DFT results

- Al2MgSe4 (space group I-4, tetragonal): the RPA on a reaction (on r2SCAN's orbitals) energy cost of releasing solid selenium (RPA) 1.87 eV per Se atom
- Cd4Se3Te (space group Pmm2, orthorhombic), reaction: release_Se: the RPA on a reaction (on r2SCAN's orbitals) energy cost of releasing solid selenium (RPA) 1.45 eV per Se atom
- Ag2CdSe2SiTe2 (space group C2, monoclinic): the RPA on a reaction (on r2SCAN's orbitals) energy cost of releasing solid selenium (RPA) 0.56 eV per Se atom
- Mg2HfSe4 (space group Cmmm), reaction: release_Se: the RPA on a reaction (on r2SCAN's orbitals) energy cost of releasing solid selenium (RPA) 1.64 eV per Se atom
- AlGeSe (space group R-3m), reaction: release_Se: the RPA on a reaction (on r2SCAN's orbitals) energy cost of releasing solid selenium (RPA) 1.96 eV per Se atom